DFT results

c-diindium trioxide, molybdenum dopant on an indium site, In site with C2 symmetry, charge state +3, free-carrier scattering neglected, defect concentration 1 × 10²⁰ cm⁻³ by HSE06 (partly with r2SCAN force constants) + T-matrix and Boltzmann transport (remark: the same calculation in r2SCAN missed its lab check on dopants that give free carriers; the defect's scattering is probably a little low) → lattice thermal conductivity at 200 K 15.7 W/(m K), lattice thermal conductivity at 400 K 7.84 W/(m K), lattice thermal conductivity at 600 K 5.55 W/(m K)